First-principles data

When CaRu2Ga3 intermetallic (space group No. 63) is calculated with r2SCAN, the calculated band gap is 0.0 eV.
When a film, in (110) orientation, of cesium rubidium scandium fluoride (Cs2RbScF6) (approximately 13 Å thick, indexed in the ordered unit cell, with Br on the outermost F sites) is calculated with HISS+SOC, the electron affinity is 2.2 eV.